Calculated properties

A Zr-for-Bi substitution (site 1 of 3) in Sc$_2$Bi$_3$SbTe$_9$ (Cm) (11.1% Zr-doped) was studied in mBEEF, where its total spin moment m$_s$ of the cell equals 1 μB and its largest local magnetic moment (spin contribution) equals 0.588 μB.
A neutral vacancy on the F sublattice in BaPbF$_6$ (R-3m) (cell size N$_{atoms}$ = 24) was studied in PBEsol+D3(BJ), where its total spin moment m$_s$ of the cell equals 1 μB and its largest local magnetic moment (spin contribution) equals 0.259 μB.
Within r2SCAN, a neutral Te-on-Hg antisite in Hg2STe (I-42d) (32-atom cell) (remark: doubtful: the moment doesn't fit the electron count, so bands are partly filled on this k-mesh) is found to have a total spin moment m$_s$ of the cell of 0.667 μB and a largest local magnetic moment (spin contribution) of 0.201 μB.
A neutral vacancy on the B sublattice (site 1 of 3) in UWB$_4$ (Cmmm) (cell size N$_{atoms}$ = 24) was studied in PBEsol (remark: doubtful), where its total spin moment m$_s$ of the cell equals 2.119 μB.
Na substituting for Al in chalcopyrite AgAlSe2 (I-42d) (25% Na) was studied in mBJ (remark: doubtful), where its total spin moment m$_s$ of the cell equals 2 μB and its largest local magnetic moment (spin contribution) equals 0.297 μB.
Within r2SCAN, a neutral vacancy on the Mn sublattice in Mn$_2$RuC$_6$N$_6$ (P-31m) (cell size N$_{atoms}$ = 30) is found to have a total spin moment m$_s$ of the cell of 3 μB and a largest local magnetic moment (spin contribution) of 4.398 μB.
A neutral vacancy on the Na sublattice (site 5 of 5) in Na$_4$NiTeO$_6$ (P-1) (cell size N$_{atoms}$ = 48) was studied in SCAN+rVV10, where its total spin moment m$_s$ of the cell equals 7 μB and its largest local magnetic moment (spin contribution) equals 1.661 μB.
A neutral vacancy on the O sublattice (site 7 of 8) in NiTeO$_2$ (P1) (cell size N$_{atoms}$ = 32) was studied in rMS-RPBEl, where its total spin moment m$_s$ of the cell equals 0.000 μB and its largest local magnetic moment (spin contribution) equals 1.373 μB.
Nb substituting for Mo (site 2 of 2) in Ba3MoO6 (R-3) (1 in 4) was studied in r2SCAN, where its total spin moment m$_s$ of the cell equals 1 μB and its largest local magnetic moment (spin contribution) equals 0.114 μB.
Within r2SCAN, a Mn-for-Cr substitution in a sheet of CrI$_3$ (on 1 of 8 sublattice sites) is found to have a total spin moment m$_s$ of the cell of 25 μB and a largest local magnetic moment (spin contribution) of 4.236 μB.
A Sb-for-Cu substitution in 3R-CuAlO$_2$ (on 1 of 13 sublattice sites) was studied in WC, where its total spin moment m$_s$ of the cell equals 2 μB and its largest local magnetic moment (spin contribution) equals 0.498 μB.
N substituting for H in LiNiH3 (Pm-3m) (1 in 24) was studied in HSE06 (remark: doubtful: the k-mesh, or the interpolation on it, may be too coarse), where its total spin moment m$_s$ of the cell equals 2.005 μB and its largest local magnetic moment (spin contribution) equals 0.765 μB.
A Ni-for-Ta substitution in wolframite-type ScTaO$_4$ (on 1 of 4 sublattice sites) was studied in HLE16 (remark: doubtful: the moment doesn't fit the electron count, so bands are partly filled on this k-mesh), where its total spin moment m$_s$ of the cell equals 2.461 μB and its largest local magnetic moment (spin contribution) equals 0.740 μB.
A S-for-Br substitution (site 1 of 3) in CsInBr$_3$ (P-1) (on 1 of 18 sublattice sites) was studied in vdW-DF-cx, where its total spin moment m$_s$ of the cell equals 1 μB and its largest local magnetic moment (spin contribution) equals 0.444 μB.
Within HSE06, a Ge-for-Si substitution in WMn$_2$Si (P4/mmm) (on 1 of 8 sublattice sites) (remark: doubtful) is found to have a total spin moment m$_s$ of the cell of 0.000 μB.
A vanadium-for-Sn substitution in SnGeSi$_2$O$_8$ (P2) (on 1 of 4 sublattice sites) was studied in SCAN+rVV10, where its total spin moment m$_s$ of the cell equals 1 μB and its largest local magnetic moment (spin contribution) equals 0.993 μB.